1. amorphous La88Si12 oxide: r2SCAN+rVV10 (remark: a learned potential made the glass) harmonic lattice specific heat CV at 100 K 0.180 J/g·K, harmonic lattice specific heat CV at 150 K 0.250 J/g·K, harmonic lattice specific heat CV at 200 K 0.296 J/g·K, harmonic lattice specific heat CV at 250 K 0.328 J/g·K, harmonic lattice specific heat CV at 300 K 0.349 J/g·K, harmonic lattice specific heat CV at 400 K 0.376 J/g·K
2. glassy (Al₂O₃)₀.₂₉₉(BaO)₀.₄₉₄(HfO₂)₀.₂₀₈: r2SCAN+rVV10 (remark: a learned potential made the glass) harmonic lattice specific heat CV at 500 K 0.456 J/g·K, harmonic lattice specific heat CV at 600 K 0.472 J/g·K
3. melt-quenched amorphous Mg₄₀Ti₂₁Zr₁₈B₂₁ (at.%): r²SCAN (remark: a learned potential made the glass; the alloy has partly unmixed) harmonic lattice specific heat CV at 500 K 0.608 J/g·K, harmonic lattice specific heat CV at 600 K 0.619 J/g·K
4. amorphous La53Ta27Al15Hf5 oxide: r2SCAN+rVV10 (remark: a learned potential made the glass) harmonic lattice specific heat CV at 500 K 0.383 J/g·K, harmonic lattice specific heat CV at 600 K 0.394 J/g·K
5. amorphous As25Se70S5: r2SCAN+rVV10 (remark: a learned potential made the glass) harmonic lattice specific heat CV at 100 K 0.231 J/g·K, harmonic lattice specific heat CV at 150 K 0.273 J/g·K, harmonic lattice specific heat CV at 200 K 0.295 J/g·K, harmonic lattice specific heat CV at 250 K 0.306 J/g·K, harmonic lattice specific heat CV at 300 K 0.313 J/g·K, harmonic lattice specific heat CV at 400 K 0.320 J/g·K
6. glassy Sb₃₂Se₆₃S₅ (at.%): r2SCAN+rVV10 (remark: a learned potential made the glass) harmonic lattice specific heat CV at 100 K 0.209 J/g·K, harmonic lattice specific heat CV at 150 K 0.240 J/g·K, harmonic lattice specific heat CV at 200 K 0.254 J/g·K, harmonic lattice specific heat CV at 250 K 0.262 J/g·K, harmonic lattice specific heat CV at 300 K 0.266 J/g·K, harmonic lattice specific heat CV at 400 K 0.270 J/g·K
7. glassy O₆₃.₆₄La₁₈.₁₈Hf₁₈.₁₈: r2SCAN+rVV10 (remark: a learned potential made the glass) harmonic lattice specific heat CV at 500 K 0.337 J/g·K, harmonic lattice specific heat CV at 600 K 0.346 J/g·K
8. glassy As₂₀Te₆₀Se₇S₁₃ (at.%): r2SCAN+rVV10 (remark: a learned potential made the glass) harmonic lattice specific heat CV at 100 K 0.189 J/g·K, harmonic lattice specific heat CV at 150 K 0.215 J/g·K, harmonic lattice specific heat CV at 200 K 0.227 J/g·K, harmonic lattice specific heat CV at 250 K 0.233 J/g·K, harmonic lattice specific heat CV at 300 K 0.237 J/g·K, harmonic lattice specific heat CV at 400 K 0.241 J/g·K
9. amorphous Zn61In33W6 oxide: r2SCAN+rVV10 (remark: a learned potential made the glass) harmonic lattice specific heat CV at 100 K 0.197 J/g·K, harmonic lattice specific heat CV at 150 K 0.279 J/g·K, harmonic lattice specific heat CV at 200 K 0.340 J/g·K, harmonic lattice specific heat CV at 250 K 0.384 J/g·K, harmonic lattice specific heat CV at 300 K 0.415 J/g·K, harmonic lattice specific heat CV at 400 K 0.454 J/g·K
10. amorphous Ta62B26N6Nb6: r²SCAN (remark: a learned potential made the glass) harmonic lattice specific heat CV at 100 K 0.105 J/g·K, harmonic lattice specific heat CV at 150 K 0.133 J/g·K, harmonic lattice specific heat CV at 200 K 0.152 J/g·K, harmonic lattice specific heat CV at 250 K 0.165 J/g·K, harmonic lattice specific heat CV at 300 K 0.174 J/g·K, harmonic lattice specific heat CV at 400 K 0.185 J/g·K
11. amorphous Sb50Ga13Si7S30: r2SCAN+rVV10 (remark: a learned potential made the glass; the alloy has partly unmixed) harmonic lattice specific heat CV at 100 K 0.199 J/g·K, harmonic lattice specific heat CV at 150 K 0.239 J/g·K, harmonic lattice specific heat CV at 200 K 0.261 J/g·K, harmonic lattice specific heat CV at 250 K 0.274 J/g·K, harmonic lattice specific heat CV at 300 K 0.282 J/g·K, harmonic lattice specific heat CV at 400 K 0.292 J/g·K
12. glassy (HfO₂)₀.₅₈(MgO)₀.₄₂: r2SCAN+rVV10 (remark: a learned potential made the glass) harmonic lattice specific heat CV at 100 K 0.136 J/g·K, harmonic lattice specific heat CV at 150 K 0.211 J/g·K, harmonic lattice specific heat CV at 200 K 0.271 J/g·K, harmonic lattice specific heat CV at 250 K 0.316 J/g·K, harmonic lattice specific heat CV at 300 K 0.349 J/g·K, harmonic lattice specific heat CV at 400 K 0.390 J/g·K
13. glassy (Al₂O₃)₀.₄₀₉(Lu₂O₃)₀.₁₆₅(HfO₂)₀.₂₈₃(SiO₂)₀.₁₄₂: r2SCAN+rVV10 (remark: a learned potential made the glass) harmonic lattice specific heat CV at 500 K 0.506 J/g·K, harmonic lattice specific heat CV at 600 K 0.528 J/g·K
14. glassy Ge₂₉Si₃₀Se₂₂S₁₉ (at.%): r2SCAN+rVV10 (remark: a learned potential made the glass) harmonic lattice specific heat CV at 100 K 0.245 J/g·K, harmonic lattice specific heat CV at 150 K 0.319 J/g·K, harmonic lattice specific heat CV at 200 K 0.366 J/g·K, harmonic lattice specific heat CV at 250 K 0.396 J/g·K, harmonic lattice specific heat CV at 300 K 0.415 J/g·K, harmonic lattice specific heat CV at 400 K 0.437 J/g·K
15. amorphous Al71Hf29 oxide: r2SCAN+rVV10 (remark: a learned potential made the glass) harmonic lattice specific heat CV at 500 K 0.578 J/g·K, harmonic lattice specific heat CV at 600 K 0.605 J/g·K
16. glassy (HfO₂)₀.₅₁(BaO)₀.₂₈(TiO₂)₀.₂₁: r2SCAN+rVV10 (remark: a learned potential made the glass) harmonic lattice specific heat CV at 100 K 0.147 J/g·K, harmonic lattice specific heat CV at 150 K 0.208 J/g·K, harmonic lattice specific heat CV at 200 K 0.256 J/g·K, harmonic lattice specific heat CV at 250 K 0.290 J/g·K, harmonic lattice specific heat CV at 300 K 0.316 J/g·K, harmonic lattice specific heat CV at 400 K 0.348 J/g·K